Calculated properties

wurtzite AlN (P63mc), Tc substituting for Al (Tc(Al)), charge +1, spin 1/2, about Cs symmetry, nucleus: Tc with 4 N at 1.90 to 2.07 Å, part of the defect and with the most spin by PBEsol on HSE06 geometries (remark: transition-metal guests' couplings missed their lab check; the orbital term is left out, and may be large) => isotropic ⁹⁹Tc hyperfine coupling a -189 MHz, ⁹⁹Tc dipolar hyperfine constant b (A∥ = a + 2b) 110 MHz